Q: What does detailed balance with unit sticking on optB88-vdW//rev-vdW-DF2 give for Al(iPr-amd)Cl2 adsorbed on Al/Cu-terminated θ-CuAl2(101) (iPr-amd: N,N'-diisopropylacetamidinate) (remark: the same calculation in rev-vdW-DF2 missed its lab check on binding energies)?
A: The log10 of the desorption rate constant in s⁻¹ at 200 °C is 7.1, the log10 of the desorption rate constant in s⁻¹ at 300 °C is 9.2 and the log10 of the desorption rate constant in s⁻¹ at 400 °C is 10.7.

Task: estimate the detailed balance with unit sticking on optB88-vdW//rev-vdW-DF2 result for NH3/ScSi(010) (Sc/Si-terminated, axis convention c < a < b) (remark: the same calculation in rev-vdW-DF2 missed its lab check on binding energies).
Answer: log10 of the desorption rate constant in s⁻¹ at 200 °C 4.3, log10 of the desorption rate constant in s⁻¹ at 300 °C 6.0 and log10 of the desorption rate constant in s⁻¹ at 400 °C 7.2

Q: What does detailed balance with unit sticking on optB88-vdW//rev-vdW-DF2 give for Al(CH3CH(CH2)CH3)2(N(CH3)2) adsorbed on Al-terminated D023-ZrAl3(110) (remark: the same calculation in rev-vdW-DF2 missed its lab check on binding energies; some starts fell apart, so it may be short-lived)?
A: The log10 of the desorption rate constant in s⁻¹ at 200 °C is -2.6, the log10 of the desorption rate constant in s⁻¹ at 300 °C is 1.2 and the log10 of the desorption rate constant in s⁻¹ at 400 °C is 3.9.

Task: estimate the detailed balance with unit sticking on r2SCAN+rVV10//rev-vdW-DF2 result for cyclic C(CHCH3)CHCHCHCH adsorbed on Al-terminated Ni2Al3(10-11) (remark: the same calculation in rev-vdW-DF2 missed its lab check on binding energies).
Answer: log10 of the desorption rate constant in s⁻¹ at 200 °C -13.9, log10 of the desorption rate constant in s⁻¹ at 300 °C -8.3 and log10 of the desorption rate constant in s⁻¹ at 400 °C -4.4

Q: What does detailed balance with unit sticking on rev-vdW-DF2 give for surface-bound I atom on Si-terminated Mo5Si3(110) (remark: this method missed its lab check on binding energies)?
A: The log10 of the desorption rate constant in s⁻¹ at 200 °C is -18.4, the log10 of the desorption rate constant in s⁻¹ at 300 °C is -12.8 and the log10 of the desorption rate constant in s⁻¹ at 400 °C is -8.8.

Task: estimate the detailed balance with unit sticking on RPBE//rev-vdW-DF2 result for MoCl4 on (110)-oriented tetragonal MoSi2 with a mixed Mo/Si terminating layer (remark: the same calculation in rev-vdW-DF2 missed its lab check on binding energies).
Answer: log10 of the desorption rate constant in s⁻¹ at 200 °C -13.4, log10 of the desorption rate constant in s⁻¹ at 300 °C -7.8 and log10 of the desorption rate constant in s⁻¹ at 400 °C -4.0

Q: What does detailed balance with unit sticking on r2SCAN+rVV10//rev-vdW-DF2 give for ZrF3 on the Si-terminated ZrSi2(021) surface (axes c < a < b) (remark: the same calculation in rev-vdW-DF2 missed its lab check on binding energies)?
A: The log10 of the desorption rate constant in s⁻¹ at 200 °C is -16.0, the log10 of the desorption rate constant in s⁻¹ at 300 °C is -10.2 and the log10 of the desorption rate constant in s⁻¹ at 400 °C is -6.1.

Q: What does detailed balance with unit sticking on rev-vdW-DF2 give for IrF6_ads on iridium (100) (remark: this method missed its lab check on binding energies)?
A: The log10 of the desorption rate constant in s⁻¹ at 200 °C is -8.7, the log10 of the desorption rate constant in s⁻¹ at 300 °C is -4.4 and the log10 of the desorption rate constant in s⁻¹ at 400 °C is -1.4.